Task: estimate the transition-state theory on rev-vdW-DF2//r2SCAN+rVV10 result for the etch step (*Si)2SiF2 + HF(g) → (*Si)SiF3 + *SiH (HF breaking the Si-Si back bond; once the site has reacted with 1 F2) on Si(111), with one F on each top Si atom (1.15 nm² cell) (remark: r2SCAN+rVV10 missed its lab check on barriers; an adsorbed atom starts beneath the surface).
Answer: log10 of the rate per empty site in s⁻¹ for gas-phase reactant at 1 Torr crossing the barrier at 25 °C -15.0, log10 of the rate per empty site in s⁻¹ for gas-phase reactant at 1 Torr crossing the barrier at 250 °C -7.5, log10 of the rate per empty site in s⁻¹ for gas-phase reactant at 1 Torr crossing the barrier at 600 °C -3.4 and log10 of the surface reaction rate constant in s⁻¹ at 25 °C, from the adsorbed state -7.6

Task: estimate the transition-state theory on r2SCAN+rVV10 result for the reaction SiH4(g) → SiH3* + H* (dissociative adsorption) at the two atoms of one dimer (bare Si and bare Si) on clean Si0.5Ge0.5(001)-2×1, strained to the lattice of Si (−2.0%) (2.36 nm² cell) (remark: this method missed its lab check on barriers; one random arrangement of the alloy).
Answer: base-10 logarithm of the per-site rate (s⁻¹, per free site) of barrier crossing from the gas at 1 Torr and 400 °C 3.1, base-10 logarithm of the per-site rate (s⁻¹, per free site) of barrier crossing from the gas at 1 Torr and 600 °C 3.1, base-10 logarithm of the per-site rate (s⁻¹, per free site) of barrier crossing from the gas at 1 Torr and 800 °C 3.1, base-10 logarithm of the per-site rate (s⁻¹, per free site) of barrier crossing from the gas at 1 Torr and 1000 °C 3.2, log10 of the surface reaction rate constant in s⁻¹, starting from the adsorbed state, at 400 °C 9.4 and log10 of the surface reaction rate constant in s⁻¹, starting from the adsorbed state, at 600 °C 10.1

Task: estimate the transition-state theory on RPBE//r2SCAN+rVV10 result for the reaction O-MoOCl3* + H2O → O-MoOCl2(OH)* + HCl (co-reactant's ligand exchange; following O-H* + MoOCl4 → O-MoOCl3* + HCl; the grafted Mo is bonded to one O of the surface) on OH-terminated α-cristobalite SiO$_{2}$(101), 4.9 single SiOH/nm² (slab model with a 1.63 nm² lateral cell) (remark: r2SCAN+rVV10 missed its lab check on barriers; the products lie above the transition state).
Answer: base-10 logarithm of the per-site rate (s⁻¹, per free site) of barrier crossing from the gas at 1 Torr and 100 °C 0.6, base-10 logarithm of the per-site rate (s⁻¹, per free site) of barrier crossing from the gas at 1 Torr and 200 °C 0.7, base-10 logarithm of the per-site rate (s⁻¹, per free site) of barrier crossing from the gas at 1 Torr and 300 °C 0.7, base-10 logarithm of the per-site rate (s⁻¹, per free site) of barrier crossing from the gas at 1 Torr and 400 °C 0.8, log10 of the surface reaction rate constant in s⁻¹, starting from the adsorbed state, at 100 °C 6.1 and log10 of the surface reaction rate constant in s⁻¹, starting from the adsorbed state, at 200 °C 7.3